Within GGA-PBEsol, an As$_{Te}$ center (next to 3 Ba, 2 Ca and 1 Sr) in ordered Ba$_{0.5}$Sr$_{0.25}$Ca$_{0.25}$Te in P2/m (doped with 4.17% arsenic) is found to have a calculated widest gap near the Fermi level of 1.197 eV and a calculated gap between filled and empty levels of 0.000 eV. The (010) surface of CrRh2 in Cmcm (6.8 Å film) was studied in r²SCAN, where its mean distance to the nearest neighbour equals 2.583 Å, its distance between the film's outermost nuclei equals 5.367 Å and its shortest distance between two atoms equals 2.552 Å.